Simulation summary

an SnS-type monolayer of SnS, at +2% strain along the armchair axis with the other axis held, relaxed from a polar start
functional: r2SCAN
remark: not checked against measurements
2D stress along the armchair axis (positive if tensile): 0.24 N/m
2D stress along the zigzag axis (positive if tensile): 0.30 N/m

antipolar Pbca phase of HfO2 with Ca substituted on 3.12% of the cation sites and 1.56% of the O sites vacant for charge compensation, polar-phase (111) in-plane lattice, ε_∥ = -3%, this phase in its lowest-energy epitaxial orientation, single quasirandom Hf31CaO63 supercell
functional: PBEsol
remark: not checked against measurements
shortest edge of the pseudocubic cell: 4.948 Å
middle edge of the pseudocubic cell: 5.020 Å
longest edge of the pseudocubic cell: 5.167 Å